At the LDA level, a neutral Va_Se center (next to 1 As) in a sheet of AsSe2 (Se-rich case, periodic cell with 30 atoms) (remark: doubtful: it includes the strain energy of another functional's geometry) shows an E_f of 1.33 eV. At the rSCAN level, Na3H2I (space group Immm) (remark: doubtful: it includes the strain energy of another functional's geometry) shows a formation enthalpy of -0.69 eV per atom. At the r²SCAN level, SrRu2BGe2 (space group P4/mmm) shows a lattice constant a of 4.178 Å and a c-axis length of 5.684 Å. At the HSE06 level, a neutral Va_Sr center in Sr2Au3Al4Sb (space group P-4m2) (30-site supercell, all Δμ = 0 relative to the elemental phases) (remark: doubtful: it includes the strain energy of another functional's geometry) shows an E_f of 2.96 eV. At the GGA-PBEsol level, Co4PtNi (space group Pmm2) shows a density of states within about 0.4 eV of the Fermi energy of 1.112 states/eV per atom, a spin polarisation near the Fermi level of -56.19 % and a highest spin magnetic moment among all atomic sites of 1.769 μ_B. According to GGA-PBEsol, Y10Ga3Sb3 (space group P-62m) has a density of states within about 0.4 eV of the Fermi energy of 0.818 states/eV per atom. According to GGA-PBEsol, the (100) facet of KMnSb (space group P4/nmm) (11.4 Å thick film) (remark: not the ground state) has a density of states within about 0.2 eV of the Fermi energy of 0.686 states/eV per atom, a spin polarisation near the Fermi level of -6.30 % and a highest spin magnetic moment among all atomic sites of 3.693 μ_B. According to r²SCAN, a neutral Va_Cu center (9-fold site) in MgLaCu (space group P-62m) (supercell size: 27 atoms) has an average displacement of first-nearest-neighbor atoms away from the defect site of 0.047 Å and a displacement d_max of the most displaced host atom of 0.086 Å. At the LDA level, Hf2TiVTe8 (space group C2/m) shows a density of states within about 0.4 eV of the Fermi energy of 0.507 states/eV per atom, a spin polarisation near the Fermi level of 37.01 % and a highest spin magnetic moment among all atomic sites of 1.360 μ_B. According to mBEEF, the (110) facet of K2OsBr6 (potassium hexabromoosmate) (space group C2/m) (5.9 Å thick film) has an EA of 5.44 eV. At the r2SCAN-L level, a film with its surfaces parallel to the (110) planes of MgIrZn (approx. thickness 9 Å, In instead of the outermost Mg) shows a work function of 4.53 eV. At the LDA level, a neutral Al_In center (10-fold site) in In5Al (space group Fmmm) (In-rich case, periodic cell with 24 atoms) (remark: doubtful: it includes the strain energy of another functional's geometry) shows an E_f of -0.17 eV. At the GGA-PBEsol level, the (110) facet of MnGa2O4 (manganese gallate) (space group C2/m) (14.3 Å thick film) (remark: not the ground state) shows an EA of 4.19 eV. At the r²SCAN level, an Y_Mg center in MgMoN2 (space group P6_3/mmc) (1-in-8 replacement) (remark: doubtful: the moment doesn't fit the electron count, so bands are partly filled on this k-mesh) shows a total spin magnetic moment of the cell of 0.860 μ_B and a highest spin magnetic moment among all atomic sites of 0.084 μ_B. At the MACE-MPA-0 (machine-learned potential) level, In6Al3GaP4As6 (space group Pm) shows a polycrystalline shear modulus in the Voigt-Reuss-Hill approximation of 27.03 GPa, an E_Hill of 71.15 GPa, a highest zone-center phonon frequency of the computed cell of 353.7 cm^-1, an E_mix (ref. In3Ga2P2As3 and In3Al2P2As3, both R3m) of -2.305 meV atom⁻¹, a Voigt-Reuss-Hill Poisson ratio ν_VRH of 0.316 and an empirically estimated Vickers hardness of 4.082 GPa. According to GGA-PBEsol, RhPt8Pd2 (space group C2/m) has a mean atomic volume of 14.8 Å³/atom.